Calculated properties

Calculations on a Zn atom (bonded to 4 O; 3.41 Å from the defect) at an O vacancy (charge 0; the missing O was bonded to 1 In and 3 Zn; nearest metals Zn at 1.6 Å, Zn at 2.1 Å, Zn at 2.3 Å, In at 2.6 Å and Zn at 3.3 Å) in amorphous indium-zinc oxide (1:5 In:Zn) with LAK on r²SCAN geometries (remark: such values missed their lab check; a learned potential made the glass) yield a quadrupole coupling C_Q of ⁶⁷Zn of 13.2 MHz. With HSE06 on r²SCAN geometries, we obtain for a Zn atom (bonded to 5 O; to 4 O without the defect; 2.55 Å from the defect) at an O vacancy (charge +2; the missing O was bonded to 4 Zn; nearest metals Zn at 1.8 Å, Zn at 2.1 Å, Zn at 2.4 Å, Zn at 2.5 Å and Ga at 3.0 Å) in amorphous gallium-zinc oxide (1:1 Ga:Zn) (remark: such values missed their lab check; a learned potential made the glass; the sign means little, as η is near 1) a quadrupole coupling C_Q of ⁶⁷Zn of 17.8 MHz. Calculations on a Zn atom (bonded to 4 O; 3.86 Å from the defect) at an O vacancy holding two H (charge +2; as one H on metal and a hydroxyl; the missing O was bonded to 4 Zn; nearest metals Zn at 1.9 Å, Zn at 1.9 Å, Zn at 2.3 Å, Zn at 2.9 Å and Zn at 3.1 Å) in amorphous gallium-zinc oxide (1:5 Ga:Zn) with LAK on r²SCAN geometries (remark: such values missed their lab check; a learned potential made the glass) yield a quadrupole coupling C_Q of ⁶⁷Zn of 21.0 MHz. Calculations on a Zn atom (bonded to 4 O at 1.93 to 2.07 Å) in amorphous gallium-zinc oxide (1:2 Ga:Zn) (quenched sample no. 6, free of defects) with HSE06 on r²SCAN geometries (remark: such values missed their lab check; a learned potential made the glass) yield a quadrupole coupling C_Q of ⁶⁷Zn of 21.7 MHz. With r²SCAN, we obtain for a Zn atom (bonded to 4 O; 3.50 Å from the defect) at interstitial H (charge +1; as a hydroxyl; nearest metals Zn at 2.4 Å, Zn at 2.5 Å, In at 2.7 Å, In at 2.7 Å and Zn at 3.0 Å) in amorphous In-Zn oxide (In:Zn = 1:2) (remark: such values missed their lab check; a learned potential made the glass) a quadrupole coupling C_Q of ⁶⁷Zn of -19.9 MHz and a field-gradient asymmetry η of 0.82. With r²SCAN, we obtain for a Zn atom (neighbours O at 1.91, 1.95 and 2.00 Å; H at 1.71 Å; nearest metal Ga at 2.82 Å; 1.71 Å from the defect) at an O vacancy holding one H (charge -1; as H on metal; the missing O was bonded to 2 In and 2 Zn; nearest metals Zn at 1.8 Å, In at 1.9 Å, In at 1.9 Å, Zn at 2.5 Å and Zn at 3.1 Å) in amorphous oxide with a metal composition of In:Ga:Zn = 5:1:6 (remark: such values missed their lab check; a learned potential made the glass; the structure isn't a minimum in HSE06; metals trap two of the electrons, and in HSE06 such forms are almost never as stable as charge +1; the sign means little, as η is near 1) a quadrupole coupling C_Q of ⁶⁷Zn of -20.8 MHz and a field-gradient asymmetry η of 0.90. Calculations on a Zn atom (bonded to 4 O; 3.50 Å from the defect) at an O vacancy holding one H (charge -1; as H on metal; the missing O was bonded to 1 Ga and 3 Zn; nearest metals Zn at 1.5 Å, Ga at 1.7 Å, Zn at 2.0 Å, Zn at 2.3 Å and Ga at 3.4 Å) in amorphous oxide with a metal composition of In:Ga:Zn = 1:3:6 with LAK on r²SCAN geometries (remark: such values missed their lab check; a learned potential made the glass; metals trap two of the electrons, and in HSE06 such forms are almost never as stable as charge +1) yield a quadrupole coupling C_Q of ⁶⁷Zn of 31.2 MHz. Calculations on a Zn atom (bonded to 4 O at 1.99 to 2.06 Å) in amorphous indium-zinc oxide (1:1 In:Zn) (quenched sample no. 6, free of defects) with r²SCAN (remark: such values missed their lab check; a learned potential made the glass) yield a quadrupole coupling C_Q of ⁶⁷Zn of 34.4 MHz and a field-gradient asymmetry η of 0.21. Calculations on a Zn atom (bonded to 5 O; to 4 O without the defect; 2.41 Å from the defect) at interstitial H (charge +1; as a hydroxyl; nearest metals Ga at 2.2 Å, Zn at 2.4 Å, Zn at 2.6 Å, Ga at 2.9 Å and In at 2.9 Å) in amorphous In-Ga-Zn oxide (In:Ga:Zn = 2:1:3) with r²SCAN (remark: such values missed their lab check; a learned potential made the glass) yield a quadrupole coupling C_Q of ⁶⁷Zn of -28.1 MHz and a field-gradient asymmetry η of 0.22. With HSE06 on r²SCAN geometries, we obtain for a Zn atom (bonded to 4 O at 1.94 to 1.99 Å) in amorphous In-Zn oxide (In:Zn = 2:1) (defect-free, quenched sample 3) (remark: such values missed their lab check; a learned potential made the glass) a quadrupole coupling C_Q of ⁶⁷Zn of -9.1 MHz. Calculations on a Zn atom (bonded to 4 O; 3.84 Å from the defect) at an O vacancy (charge +2; the missing O was bonded to 1 In, 1 Ga and 2 Zn; nearest metals Zn at 2.2 Å, Zn at 2.4 Å, Ga at 2.5 Å, In at 2.6 Å and Ga at 3.5 Å) in amorphous InGaZnO4 with HSE06 on r²SCAN geometries (remark: such values missed their lab check; a learned potential made the glass) yield a quadrupole coupling C_Q of ⁶⁷Zn of -22.0 MHz.